Computed values

Crystal & Symmetry & System & Theory & Remark & Isotropic ²⁷Al hyperfine coupling a [MHz] & Axial ²⁷Al hyperfine coupling b (A∥ = a + 2b) [MHz] \\
\hline
2H-AlN & - & C_N-C_N, charge +3, spin 1/2, about Cs symmetry, nucleus: Al with 3 N at 1.85 to 1.86 Å and 2 C at 2.05 to 2.30 Å, 2.05 Å from the atom with the most spin & DD-PBE0 on HSE06 geometries & the isotropic part lacks core polarization & 95.5 & 9.10 \\
alpha-Al2O3 & R-3c & Cl_O-F_O, charge -1, spin 1/2, about C1 symmetry, nucleus: Al with 1 F at 1.80 Å, 2 O at 1.87 to 1.94 Å and 1 Cl at 2.43 Å, part of the defect and with the most spin & r2SCAN on HSE06 geometries & this charge is never the stable one; the isotropic part lacks core polarization & 49.7 & 45.3 \\